Computed values

formula & space group & system & theory & isotropic ¹⁷O hyperfine coupling a [MHz] & axial ¹⁷O hyperfine coupling b (A∥ = a + 2b) [MHz] & quadrupole coupling eQVzz/h of ¹⁷O [MHz] & net spin on the atom (in its Voronoi cell) [electrons] \\
\hline
α-quartz SiO2 & P3_221 & substitutional vanadium on the silicon site, charge -1, spin 1, about C2 symmetry, nucleus: O with 2 Si at 1.61 to 1.63 Å, 4.04 Å from the atom with the most spin, mean of 2 alike & DD-PBE0 on HSE06 geometries & -0.29 & -0.20 & -5.26 & 0.001 \\